amorphous SiO₂ with 4.1 OH/nm², reaction C2H5O* + H2O → EtOH + OH* at a full inhibitor layer of ethanol (bound by EtOH + OH* → C2H5O* + H2O; 3.4 per nm²), 10 Pa gas pressure, 1.45 nm² cell by transition-state theory on optB88-vdW//r2SCAN+rVV10 (remark: r2SCAN+rVV10 missed its lab check on layers' densities and losses; a lower path may exist; one patch of a glass that a learned potential made; the slab has a lower form) -> lg(r_net / s⁻¹) per site, competing pathways excluded, T = 150 °C -10.4, lg(r_net / s⁻¹) per site, competing pathways excluded, T = 250 °C -8.3, lg(r_net / s⁻¹) per site, competing pathways excluded, T = 350 °C -6.8, lg(r_net / s⁻¹) per site, competing pathways excluded, T = 450 °C -5.7